Calculations on the recoil ejection of N from the surface of bare θ-TaN(0001), ending in Ta (N atom 1.47 Å below the topmost atom, with 6 N-Ta bonds to the surface, 11.13 eV recoil along the outward surface normal, 0.89 nm² cell, 0 K, single trajectory) with r2SCAN molecular dynamics yield a magnetic moment within the N's atomic spheres (at 38.28 fs) of 0.77 μB, a magnetic moment within the N's atomic spheres (at 45.78 fs) of 1.41 μB, a magnetic moment within the N's atomic spheres (at 57.66 fs) of 1.72 μB, a magnetic moment within the N's atomic spheres (at 72.64 fs) of 1.84 μB and a magnetic moment within the N's atomic spheres (at 86.63 fs) of 1.89 μB.